DFT results

According to PBE+D3(BJ), SnPtSe4 (space group P-3m1) has a density of states N(E) averaged over approximately EF ± 0.2 eV of 0.164 states/eV per atom.
At the vdW-DF-cx level, TiPtSe4 (space group P2/m) (on the lattice of TiPtS4) (remark: doubtful) shows a density of states N(E) averaged over approximately EF ± 0.2 eV of 0.260 states/eV per atom.
At the vdW-DF-C09 level, SnGe3 (space group R3m) shows a density of states N(E) averaged over approximately EF ± 0.2 eV of 0.055 states/eV per atom.
At the DFT-LDA level, Ag1 Ga1 Se1 Te1 (space group P-6m2) shows a density of states N(E) averaged over approximately EF ± 0.2 eV of 0.341 states/eV per atom.
At the r²SCAN level, Al1 Cu1 Ni1 (space group I4mm) shows a density of states N(E) averaged over approximately EF ± 0.2 eV of 0.424 states/eV per atom and an avg. Fermi velocity vF of 6.915 10⁵ m/s.
At the GGA-PBE level, NiCoO2 (space group R-3m) (on the lattice of PtCoO2) (remark: doubtful) shows a density of states N(E) averaged over approximately EF ± 0.2 eV of 0.719 states/eV per atom and a spin polarization near the Fermi level of -18.23 %.
At the r²SCAN level, Mn6AlSi (space group Pm-3) (on the lattice of Mo6AlSi) shows a density of states N(E) averaged over approximately EF ± 0.2 eV of 0.619 states/eV per atom, a spin polarization near the Fermi level of -48.81 % and a maximum atom-resolved spin moment of 3.774 μB.
According to r²SCAN, Nb1 O4 Zr1 (space group P-4m2) ((001) plane strained biaxially by +1.2%) (remark: doubtful: the average over energy may be far from the value at the Fermi level itself, and can even change the other way) has a density of states N(E) averaged over approximately EF ± 0.2 eV of 0.641 states/eV per atom.
According to GGA-PBEsol, FeNiB (space group Ima2) (+1.2% uniaxial strain along [010]) has a density of states N(E) averaged over approximately EF ± 0.2 eV of 0.798 states/eV per atom, a spin polarization near the Fermi level of -34.07 %, a maximum atom-resolved spin moment of 1.841 μB, an energy relative to the unstrained structure of 1.217 meV atom⁻¹ and a uniaxial stress (+ tensile, − compressive) of 3.603 GPa.
At the GGA-PBE level, double perovskite Ba2CaReO6 (space group Fm-3m) (under an applied pressure of 3 GPa) shows a density of states N(E) averaged over approximately EF ± 0.2 eV of 0.403 states/eV per atom.
At the r2SCAN+D3(BJ) level, K2Au3 (space group Immm) (+1.2% biaxial strain in the (001) plane) shows a density of states N(E) averaged over approximately EF ± 0.2 eV of 0.197 states/eV per atom.
Experimentally, Ni (Fm-3m) has a shear modulus of 80 GPa, a Young's modulus of 214 GPa (fcc) and a C12 of 153 GPa (298 K). According to GGA-PBEsol, Ni (space group Fm-3m) has a density of states N(E) averaged over approximately EF ± 0.2 eV of 1.633 states/eV per atom, an avg. Fermi velocity vF of 2.874 10⁵ m/s, a spin polarization near the Fermi level of -79.17 %, an isotropic shear modulus μ (Hill approximation) of 104.2 GPa, a Hill-averaged Young's modulus of 270.9 GPa and an elastic stiffness constant C12 of 183.1 GPa.
According to GGA-PBEsol, B2 C2 Y1 (space group P4/mbm) has a density of states N(E) averaged over approximately EF ± 0.2 eV of 0.181 states/eV per atom.
At the GGA-PBE level, Cr1 Mo1 Si2 (space group P2_1) ((001) biaxial strain, ε∥ = -2.4%, ε⊥ = 0) shows a density of states N(E) averaged over approximately EF ± 0.2 eV of 0.732 states/eV per atom and a spin polarization near the Fermi level of 15.54 %.
According to rev-vdW-DF2, Ge2 Pb1 Sn1 Te5 (space group P3m1) ((0001) plane strained biaxially by +2%) has a density of states N(E) averaged over approximately EF ± 0.2 eV of 0.511 states/eV per atom, an energy relative to the unstrained structure of 3.849 meV atom⁻¹ and a half-trace of the in-plane stress tensor (compression negative) of 0.975 GPa.
According to GGA-PBEsol, L1₁-ordered PtCu has a density of states N(E) averaged over approximately EF ± 0.2 eV of 0.424 states/eV per atom and an avg. Fermi velocity vF of 7.485 10⁵ m/s.
In experiments on Co1 Pd1 (phase not stated), the ordered moment is 2 μB (for Co, neutron diffraction). According to GGA-PBE, Co1 Pd1 (space group P-6m2) has a density of states N(E) averaged over approximately EF ± 0.2 eV of 1.059 states/eV per atom, an avg. Fermi velocity vF of 3.266 10⁵ m/s, a spin polarization near the Fermi level of -74.55 % and a maximum atom-resolved spin moment of 2.047 μB.
At the DFT-LDA level, Ag2 Sc1 (space group I4/mmm) shows a density of states N(E) averaged over approximately EF ± 0.2 eV of 0.433 states/eV per atom.
At the GGA-PBE level, MnP-type zirconium monotelluride (uniaxial strain ε = +0.5% along [100]) shows a density of states N(E) averaged over approximately EF ± 0.2 eV of 0.403 states/eV per atom, an energy relative to the unstrained structure of 0.070 meV atom⁻¹ and a uniaxial stress (+ tensile, − compressive) of 0.304 GPa.
When FeI2 (P-3m1) is measured, the ordered moment is 3.7 μB (CdI2 type, for Fe). According to GGA-PBE, CdI2-type iron(II) iodide has a density of states N(E) averaged over approximately EF ± 0.2 eV of 1.009 states/eV per atom, an avg. Fermi velocity vF of 1.107 10⁵ m/s, a spin polarization near the Fermi level of -99.28 % and a maximum atom-resolved spin moment of 3.387 μB.
According to GGA-PBEsol, HfZrC2 (space group R-3m) (+2.4% biaxial strain in the (11-20) plane) has a density of states N(E) averaged over approximately EF ± 0.2 eV of 0.151 states/eV per atom, an avg. Fermi velocity vF of 5.915 10⁵ m/s, an energy relative to the unstrained structure of 23.04 meV atom⁻¹ and a half-trace of the in-plane stress tensor (compression negative) of 11.92 GPa.
At the LAK level, K1 O6 Pb2 Sc1 (space group Amm2) (remark: doubtful) shows a density of states N(E) averaged over approximately EF ± 0.2 eV of 0.027 states/eV per atom.
According to vdW-DF-cx, Se5 Ta1 V1 (space group I4mm) (under an applied pressure of 1 GPa) has a density of states N(E) averaged over approximately EF ± 0.2 eV of 0.631 states/eV per atom and a spin polarization near the Fermi level of 6.88 %.
According to MS2, As1 Mn2 P1 Pb2 (space group Pmm2) has a density of states N(E) averaged over approximately EF ± 0.2 eV of 0.525 states/eV per atom and a maximum atom-resolved spin moment of 3.408 μB.
According to GGA-PBEsol, Bi1 O3 Rb1 (space group Pm-3m) (uniaxial strain ε = -2.4% along [110]) has a density of states N(E) averaged over approximately EF ± 0.2 eV of 0.413 states/eV per atom, an energy relative to the unstrained structure of 4.577 meV atom⁻¹ and a uniaxial stress (+ tensile, − compressive) of -3.897 GPa.
At the GGA-PBE level, ordered Sb0.5As2.5Ga2 (space group Cm) shows a density of states N(E) averaged over approximately EF ± 0.2 eV of 0.108 states/eV per atom.
At the GGA-PBE level, Ag1 Al2 Co1 (space group P4/mmm) ((001) plane strained biaxially by -2.4%) shows a density of states N(E) averaged over approximately EF ± 0.2 eV of 0.356 states/eV per atom, a spin polarization near the Fermi level of 26.17 % and a maximum atom-resolved spin moment of 0.441 μB.
According to r2SCAN+D3(BJ), selenium (space group Pmma) ((001) plane strained biaxially by -1.5%) has a density of states N(E) averaged over approximately EF ± 0.2 eV of 0.396 states/eV per atom, an avg. Fermi velocity vF of 10.92 10⁵ m/s and a half-trace of the in-plane stress tensor (compression negative) of -2.506 GPa.
At the DFT-LDA level, fct iron platinum ((001) plane strained biaxially by -1%) (remark: doubtful) shows a density of states N(E) averaged over approximately EF ± 0.2 eV of 0.791 states/eV per atom.
At the BLYP level, HgBiO2 (space group P63/mmc) shows a density of states N(E) averaged over approximately EF ± 0.2 eV of 0.490 states/eV per atom.
At the PBE+D3(BJ) level, NbWSe3Te (space group P3m1) (+2.25% biaxial strain in the (0001) plane, other dimensions held) shows a density of states N(E) averaged over approximately EF ± 0.2 eV of 0.570 states/eV per atom, an energy relative to the unstrained structure of 11.51 meV atom⁻¹ and a half-trace of the in-plane stress tensor (compression negative) of 3.973 GPa.
At the SCAN level, B1 Re2 (space group I4/mcm) shows a density of states N(E) averaged over approximately EF ± 0.2 eV of 0.389 states/eV per atom.